LDA predicts that Ga6AuLa (No. 123) (+2% biaxial strain in (100), no Poisson relaxation) has a D(E) averaged from about 0.2 eV below to about 0.2 eV above E_F of 0.293 states/eV per atom. GGA-PBEsol gives PtV3N (No. 47) a D(E) averaged from about 0.2 eV below to about 0.2 eV above E_F of 0.824 states/eV per atom, a Voigt–Reuss–Hill shear modulus of 124.5 GPa, a Young's modulus (Voigt–Reuss–Hill average) of 321.2 GPa, an isotropic Poisson ratio (VRH) of 0.290, a polycrystalline P-wave velocity of 6.405 km/s and a transverse acoustic velocity v_T in polycrystalline form of 3.483 km/s.